At the HSEsol level, B3 AlP shows a computed band gap of 2.24 eV. As measured, it has a band gap of 2.45 eV (zincblende, 298 K, indirect).

At the HSE06@PBE level, GaAl$_2$Sb$_3$(010) in #44 (13.2 Å film) shows a computed band gap of 1.09 eV.